AuRu9Fe2 (space group P4/mmm, tetragonal); DFT (r2SCAN) (remark: doubtful); energy of formation 0.2 eV/atom
Hf4ZrS8Te2 (space group C2/m); r²SCAN+D3(BJ); energy of formation -1.7 eV/atom
Pd2Ir7 (space group P-62m, hexagonal); PET-OMat-S (machine-learned potential); energy of formation 0.2 eV/atom
BaLaNS (space group Pca21); DFT (r2SCAN); energy of formation -1.9 eV/atom
Ni7Nb (space group Fm-3m, cubic); DFT (r2SCAN) (remark: doubtful); energy of formation 0.0 eV/atom
AgKCl3 (space group R-3c, rhombohedral), input structure in space group R-3c; DFT (PBEsol); energy of formation -1.1 eV/atom
LaAsSb (space group P4/nmm, tetragonal); DFT (r2SCAN); energy of formation -1.0 eV/atom
Fe2Mn4GeSi (space group P-4m2, tetragonal); TM (remark: doubtful: it includes the strain energy of another functional's geometry); energy of formation -0.4 eV/atom
TiCoGe (space group Pnma); PET-OMat-S (machine-learned potential); energy of formation -0.6 eV/atom
Ni2Co3RuTa2 (space group Cmmm, orthorhombic); vdW-DF-cx (remark: doubtful: it includes the strain energy of another functional's geometry); energy of formation -0.3 eV/atom
GaAg2Mn (space group P4/mmm, tetragonal); PET-OMat-S (machine-learned potential); energy of formation 0.1 eV/atom
YPtNi3Pd (space group Imma); SevenNet-0 (machine-learned potential); energy of formation -0.5 eV/atom
Hg2Zn2STe3 (space group R3m, rhombohedral); mBEEF (remark: doubtful: it includes the strain energy of another functional's geometry); energy of formation -0.4 eV/atom
MoZr3CN3 (space group P4/mmm, tetragonal); DFT (LDA) (remark: doubtful: it includes the strain energy of another functional's geometry); energy of formation -1.5 eV/atom
BiPTe (space group Pnma, orthorhombic); PET-MAD-S 1.6 (machine-learned potential); energy of formation 0.0 eV/atom
Mn2CoMgB (space group P4/mmm, tetragonal); DFT (PBEsol); energy of formation 0.0 eV/atom